Calculated properties

Pt vacancy (V_Pt) in an unsupported 1T-PtSe2 monolayer by dielectric-dependent range-separated hybrid r²SCAN (remark: an unsure charge correction; such values missed their lab check) → transition level ε(-1/-2) measured from the VBM 2.64 eV, transition level ε(-1/-2) measured down from the CBM -0.17 eV, defect level ε(-1/-2) with respect to the vacuum level -3.80 eV
gas-phase dissociative ionization e⁻ + 1,3,5-C6H3F3 → C6H3F2 (SMILES Fc1c[c]cc(F)c1) + F⁺ + 2 e⁻, parent molecule: 1,3,5-trifluorobenzene by CCSD(T)//ωB97X-D3(BJ) → E_th (thermochemical, 0 K) 22.70 eV
ZnGaInO4 (P2/m, No. 10), F_i–Si_Ga complex, Ga and Zn ordered in rows, charge +1, spin 1/2, about C1 symmetry, nucleus: In with 6 O at 2.15 to 2.25 Å, 4.93 Å from the atom with the most spin by DD-PBE0 on HSE06 geometries (remark: a lower, rearranged state exists; the isotropic part lacks core polarization) → isotropic part of the ¹¹⁵In hyperfine interaction -9.91 MHz, anisotropic ¹¹⁵In hyperfine interaction constant b (A∥ = a + 2b) -0.21 MHz
Hf(OtBu)4 adsorbed on TiN(111), with a full layer of O in the places of the next N, associative (non-dissociative) adsorption at 0.68 nm⁻² by r²SCAN+rVV10 (remark: an idealized termination; a bond of the surface opens) → net Bader charge of the adsorbate 0.18 e, Δφ upon adsorption -2.32 eV